- O4SiSn in F-43m, at 5 GPa: DFT-r2SCAN (remark: without LO-TO splitting) ω_max(Γ) 1174 cm^-1
- MgHfB4 in Pmmm: DFT-PBE density of states within about 0.2 eV of the Fermi energy 0.222 states/eV per atom